{"compound": "a-InGaZnO4 obtained at a quenching rate of 3 K ps⁻¹", "system": "interstitial H (charge 0; as H on metal; nearest metals Zn at 1.7 Å, Zn at 1.8 Å, Ga at 2.9 Å, Zn at 3.4 Å and Zn at 3.5 Å)", "method": "hybrid DFT (HSE06)", "remark": "not checked against measurements; a learned potential made the glass", "ΔE vs. mean of neighbouring charge states (positive if this form is never stable, hydride at -1 only) [eV]": 2.47}